Compound, Space group, Case, Method, Remark, Result
MgO, -, "Zn dopant on a Mg site (Zn_Mg), charge +1, spin 1/2, about D2h symmetry, nucleus: O with 6 Mg at 2.08 to 2.12 Å, 3.0 Å from the atom with the most spin, mean of 4 alike", r2SCAN on HSE06 geometries, in a test radical the isotropic part was over 25% off the all-electron value, "isotropic ¹⁷O hyperfine constant A_iso -1.45 MHz; axial component of the ¹⁷O hyperfine tensor, (A∥ − A_iso)/2 -2.27 MHz"
anatase TiO2, I41/amd, "Ni on Ti's site, charge +1, spin 1/2, about Cs symmetry, nucleus: O with 1 Ni at 1.88 Å and 2 Ti at 1.96 to 1.99 Å, 2.6 Å from the atom with the most spin, mean of 2 alike", r2SCAN on HSE06 geometries, "a lower, rearranged state exists; in a test radical the isotropic part was over 25% off the all-electron value", "isotropic ¹⁷O hyperfine constant A_iso -8.27 MHz; axial component of the ¹⁷O hyperfine tensor, (A∥ − A_iso)/2 -6.33 MHz"
α-quartz GeO2, P3121, "Al on Ge's site next to F on O's site, charge +1, spin 1/2, about C1 symmetry, nucleus: O with 1 Al at 1.82 Å and 1 Ge at 1.84 Å, with the most spin", HSE06, "HSE06, which gave the structure, may spread the hole too far", "isotropic ¹⁷O hyperfine constant A_iso -50.1 MHz; axial component of the ¹⁷O hyperfine tensor, (A∥ − A_iso)/2 -122 MHz; ¹⁷O CQ -12.5 MHz; nuclear quadrupole coupling asymmetry η 0.77; ∫(ρ↑ − ρ↓) dV over the atom's Voronoi cell 0.815 electrons; local s-channel spin population (PAW-sphere projection) 0.012 electrons"
ZrHfO4, No. 7, "Al-F pair (Al_Hf–F_O), polar orthorhombic phase, Hf and Zr in alternate (001) planes, charge -1, spin 1/2, on the O site with 2 Hf and 1 Zr at a mean 2.11 Å, about C1 symmetry, nucleus: O with 2 Zr at 2.13 to 2.18 Å and 2 Hf at 2.13 to 2.29 Å, 2.18 Å from the atom with the most spin", DD-PBE0 on HSE06 geometries, -, "isotropic ¹⁷O hyperfine constant A_iso -8.68 MHz; axial component of the ¹⁷O hyperfine tensor, (A∥ − A_iso)/2 -5.64 MHz; ¹⁷O CQ 1.04 MHz; ∫(ρ↑ − ρ↓) dV over the atom's Voronoi cell 0.071 electrons"
monoclinic HfO2, No. 14, "Lu dopant on a Hf site (Lu_Hf), charge 0, spin 1/2, about C1 symmetry, nucleus: O with 2 Hf at 2.01 to 2.03 Å and 1 Lu at 2.24 Å, 2.85 Å from the atom with the most spin", PBEsol on HSE06 geometries, "a lower, rearranged state exists", "isotropic ¹⁷O hyperfine constant A_iso -2.60 MHz; axial component of the ¹⁷O hyperfine tensor, (A∥ − A_iso)/2 -8.36 MHz; ¹⁷O CQ 1.22 MHz; ∫(ρ↑ − ρ↓) dV over the atom's Voronoi cell 0.053 electrons"
zircon (ZrSiO4), -, "Y-Y pair (Y_Zr–Y_Zr), charge -1, spin 1/2, about Cs symmetry, nucleus: O with 1 Si at 1.68 Å and 2 Y at 2.34 to 2.47 Å, with the most spin", DD-PBE0 on HSE06 geometries, -, "isotropic ¹⁷O hyperfine constant A_iso -43.6 MHz; axial component of the ¹⁷O hyperfine tensor, (A∥ − A_iso)/2 -120 MHz; ¹⁷O CQ -13.9 MHz; ∫(ρ↑ − ρ↓) dV over the atom's Voronoi cell 0.797 electrons"
cubic Y2O3, Ia-3, "Zn on Y's site, charge 0, spin 1/2, on the Y site with 6 O at a mean 2.28 Å, about C1 symmetry, nucleus: O with 4 Y at 2.26 to 2.37 Å, 2.79 Å from the atom with the most spin", PBEsol on HSE06 geometries, "a lower, rearranged state exists", "isotropic ¹⁷O hyperfine constant A_iso -10.4 MHz; axial component of the ¹⁷O hyperfine tensor, (A∥ − A_iso)/2 -18.4 MHz; ∫(ρ↑ − ρ↓) dV over the atom's Voronoi cell 0.120 electrons"
beta-Ga2O3, -, "F-Fe pair (F_O–Fe_Ga), charge +1, spin 5/2, on the O site with 3 Ga at a mean 1.91 Å and the Ga site with 6 O at a mean 2.00 Å, about C1 symmetry, nucleus: O with 2 Ga at 1.84 to 1.96 Å and 1 Fe at 1.93 Å, 1.93 Å from the atom with the most spin", DD-PBE0 on HSE06 geometries, -, "isotropic ¹⁷O hyperfine constant A_iso -13.8 MHz; axial component of the ¹⁷O hyperfine tensor, (A∥ − A_iso)/2 -2.55 MHz; ¹⁷O CQ 4.48 MHz; ∫(ρ↑ − ρ↓) dV over the atom's Voronoi cell 0.146 electrons"
HfSiO4, I41/amd, "Cu on Hf's site, charge -2, spin 1/2, about C2v symmetry, nucleus: O with 1 Si at 1.61 Å, 1 Cu at 2.11 Å and 1 Hf at 2.17 Å, 2.11 Å from the atom with the most spin, mean of 2 alike", HSE06, -, "isotropic ¹⁷O hyperfine constant A_iso -33.2 MHz; axial component of the ¹⁷O hyperfine tensor, (A∥ − A_iso)/2 -5.31 MHz; ∫(ρ↑ − ρ↓) dV over the atom's Voronoi cell 0.027 electrons; local s-channel spin population (PAW-sphere projection) 0.004 electrons; integrated p spin density inside the atomic PAW sphere 0.023 electrons"
sapphire (Al2O3), -, "Pt dopant on an Al site (Pt_Al), charge 0, spin 1/2, about C1 symmetry, nucleus: O with 3 Al at 1.81 to 1.96 Å and 1 Pt at 2.19 Å, 2.19 Å from the atom with the most spin", PBEsol on HSE06 geometries, -, "isotropic ¹⁷O hyperfine constant A_iso -90.0 MHz; axial component of the ¹⁷O hyperfine tensor, (A∥ − A_iso)/2 -27.0 MHz; ¹⁷O CQ 2.17 MHz; ∫(ρ↑ − ρ↓) dV over the atom's Voronoi cell 0.165 electrons"
alpha-quartz SiO2, No. 154, "Ga-Cu pair (Ga_Si–Cu_i), charge -1, spin 1/2, about C1 symmetry, nucleus: O with 2 Si at 1.60 to 1.64 Å, 3.24 Å from the atom with the most spin", HSE06, this charge is never the stable one, "isotropic ¹⁷O hyperfine constant A_iso -26.3 MHz; axial component of the ¹⁷O hyperfine tensor, (A∥ − A_iso)/2 -5.11 MHz; ¹⁷O CQ -5.23 MHz; nuclear quadrupole coupling asymmetry η 0.40; ∫(ρ↑ − ρ↓) dV over the atom's Voronoi cell 0.037 electrons; local s-channel spin population (PAW-sphere projection) 0.003 electrons"
hexagonal La2O3, No. 164, "N-N pair (N_O–N_O), charge +3, spin 1/2, on the O site with 4 La at a mean 2.39 Å and the O site with 4 La at a mean 2.39 Å, about Ci symmetry, nucleus: O with 4 La at 2.37 to 2.45 Å, 2.86 Å from the atom with the most spin, mean of 2 alike", r2SCAN on HSE06 geometries, in a test radical the isotropic part was over 25% off the all-electron value, "isotropic ¹⁷O hyperfine constant A_iso -3.66 MHz; axial component of the ¹⁷O hyperfine tensor, (A∥ − A_iso)/2 -2.01 MHz"
monoclinic ZrO2, No. 14, "Ta-O pair (Ta_Zr–O_i), charge 0, spin 1/2, about C1 symmetry, nucleus: O with 3 Zr at 2.04 to 2.18 Å, 2.56 Å from the atom with the most spin", DD-PBE0 on HSE06 geometries, this charge is never the stable one, "isotropic ¹⁷O hyperfine constant A_iso -6.96 MHz; axial component of the ¹⁷O hyperfine tensor, (A∥ − A_iso)/2 -5.21 MHz; ¹⁷O CQ -0.84 MHz; ∫(ρ↑ − ρ↓) dV over the atom's Voronoi cell 0.029 electrons"
tetragonal TiSrO3, -, "Ag dopant on a Ti site (Ag_Ti), charge 0, spin 1/2, about C1 symmetry, nucleus: O with 1 Ti at 1.87 Å, 1 Ag at 2.10 Å and 3 Sr at 2.57 to 2.78 Å, 2.1 Å from the atom with the most spin", PBEsol on HSE06 geometries, this charge is never the stable one; some of the distortion may be the host's own, "isotropic ¹⁷O hyperfine constant A_iso -67.4 MHz; axial component of the ¹⁷O hyperfine tensor, (A∥ − A_iso)/2 -31.0 MHz; ¹⁷O CQ -4.45 MHz; ∫(ρ↑ − ρ↓) dV over the atom's Voronoi cell 0.197 electrons"
wurtzite ZnO, P63mc, "Bi on Zn's site, charge +2, spin 1/2, about C3v symmetry, nucleus: O with 3 Zn at 2.05 to 2.08 Å and 1 Bi at 2.10 Å, with the most spin, mean of 3 alike", PBEsol on HSE06 geometries, another electronic state than HSE06's; not a gapped ground state in this method, "isotropic ¹⁷O hyperfine constant A_iso -21.7 MHz; axial component of the ¹⁷O hyperfine tensor, (A∥ − A_iso)/2 -11.7 MHz; ¹⁷O CQ -2.61 MHz; ∫(ρ↑ − ρ↓) dV over the atom's Voronoi cell 0.074 electrons"